[DFT-r2SCAN] MnRhAs2 (Pmn21, no. 31): formation energy = -0.5 eV/atom
[DFT-r2SCAN] LaAg2Al (P63/mmc, no. 194): formation energy = -0.3 eV/atom
[r2SCAN+rVV10] TlTmSe2 (R-3m): formation energy = -1.6 eV/atom
[DFT-r2SCAN] Sr8PtAgAu2 (P2/m, no. 10): formation energy = -0.5 eV/atom
[r2SCAN+rVV10] ordered SiSe1.5S0.5 (Cm, no. 8): formation energy = -0.6 eV/atom
[DFT-r2SCAN] BaPdIn2 (Cmcm, no. 63): formation energy = -0.7 eV/atom
[DFT-r2SCAN] NiIr5Ga6 (P2/m): formation energy = -0.4 eV/atom
[r2SCAN+rVV10] Rb3DyBi2S6 (C2/m, no. 12): formation energy = -1.4 eV/atom
[r2SCAN+rVV10] C6H10Cl2N4 (P21/c, no. 14): formation energy = -0.3 eV/atom
[DFT-r2SCAN] HfFe3B2 (P6/mmm, no. 191): formation energy = -0.3 eV/atom
[DFT-r2SCAN] RuZn2Ga (P21/m): formation energy = -0.2 eV/atom
[DFT-r2SCAN] NbVPt2 (P4/mmm, no. 123): formation energy = -0.7 eV/atom
[DFT-r2SCAN] LaCeMg2Hg4 (R-3m, no. 166): formation energy = -0.5 eV/atom
[DFT-r2SCAN] Na3BiV2O8 (P21/c): formation energy = -2.3 eV/atom
[r2SCAN+rVV10] CePuBr6 (C2/m, no. 12): formation energy = -2.0 eV/atom
[DFT-r2SCAN] Sr2LaPt4Sn3 (P-4m2, no. 115): formation energy = -0.9 eV/atom